r2SCAN run on Mg7Ce4Ge6 (C2/m) finished: energy of formation = -0.6 eV/atom
r2SCAN run on Na2LuCO7P (P2_1/m) finished: energy of formation = -2.5 eV/atom
r²SCAN+rVV10 run on C8H10O4 (P2_1/c) finished: energy of formation = -0.4 eV/atom
r2SCAN run on CaCoRhAs2 (I-4m2) finished: energy of formation = -0.7 eV/atom